Computed values

HISS + one-dimensional multiphonon theory with HSE06 coupling run on monoclinic HfO2 [P21/c, monoclinic], point defect Rh_Hf, total spin moment of 1 μB in the 0 charge state and 0 μB in the -1 charge state (remark: the host also self-traps holes; from an extrapolated curve; other routes probably dominate; such values missed their lab check badly, and real capture can be far faster) finished: direct multiphonon capture cross-section at 300 K (hole capture at charge -1) = 4.5e-19 cm²
DFT (r2SCAN) run on C at the Σ17 (530)[001] symmetric tilt grain boundary in bcc Mo, one solute atom per 0.87 nm² (remark: this method missed its lab check) finished: segregation energy from an interstitial site in bulk Mo (negative if bound) (most stable site) = -2.28 eV